## Rh₄Pd₅Si₄ in I4/m
r2SCAN results
product of resistivity and electron mean free path along the least favourable axis: 18.1 ×10⁻¹⁶ Ω m²

## Ni3GaGe3 in R-3
r2SCAN results
product of resistivity and electron mean free path along the least favourable axis: 23.1 ×10⁻¹⁶ Ω m²

## Pd₉PtAu₂ in P4/mmm
r2SCAN results
product of resistivity and electron mean free path along the least favourable axis: 9.05 ×10⁻¹⁶ Ω m²
spin polarization P of the electric current: 18 %

## Ti2NbPt in Ama2
r2SCAN results
product of resistivity and electron mean free path along the least favourable axis: 19.1 ×10⁻¹⁶ Ω m²

## ordered Hf₀.₅Ti₁.₅Rh₃ in P2₁/m
r2SCAN results
product of resistivity and electron mean free path along the least favourable axis: 24.4 ×10⁻¹⁶ Ω m²

## LaRuAl₅ in P4/mmm
r2SCAN results
product of resistivity and electron mean free path along the least favourable axis: 25.7 ×10⁻¹⁶ Ω m²

## Ca3Pt3Al8 in C2/m
r2SCAN results
product of resistivity and electron mean free path along the least favourable axis: 54.2 ×10⁻¹⁶ Ω m²

## MgPd2Sb2 in Pmmn
r2SCAN results
product of resistivity and electron mean free path along the least favourable axis: 20.1 ×10⁻¹⁶ Ω m²